First-principles data

La₂UO₆ in P3̄m1, no. 164, (112̄0)-oriented surface, 3.9 Å film / MGGAC / E_vac − E_CBM: 3.31 eV
PbHfO3 in C2/m, (110) surface, 3.7 Å film / HSE06 / E_vac − E_CBM: 1.63 eV
β-ThNa₂F₆, (101̄0)-oriented surface, 20.7 Å film / OFR2 / E_vac − E_CBM: 1.10 eV
Ga₂AsBi in I4̄2d, no. 122, (110)-oriented surface, 19.1 Å film / LDA / E_vac − E_CBM: 4.48 eV
Sn2TeSe6, sheet / HSE06 / E_vac − E_CBM: 4.90 eV
PbCl₂, thin film exposing the (001) face, about 9 Å thick, with Br for the outermost Cl / r²SCAN+rVV10 / E_vac − E_CBM: 3.33 eV
ZnCd₄O₅ in R3m, no. 160, (112̄0)-oriented surface, 5.2 Å film / vdW-DF-C09 / E_vac − E_CBM: 4.50 eV
InSb₂Se in P1̄, no. 2, (010)-oriented surface, 13.9 Å film / sX-LDA / E_vac − E_CBM: 4.17 eV